crystal	system	theory	remark	shortest Al–Al bond length [angstrom]	longest Al–Al bond [angstrom]	distance from surface Al to the bonded Si atom of the adsorbate [angstrom]
pristine Al(111)	surface Al atom (bonded to 9 Al, and to Si of the adsorbate; 0.2 Å above the adsorbate-free surface's top heavy atom) beside reacted SiCl4 (split into Cl3Si (on Al) and Cl (on Al)), at a coverage of 0.91/nm²	r²SCAN+rVV10	other products may be lower	2.83	2.95	2.49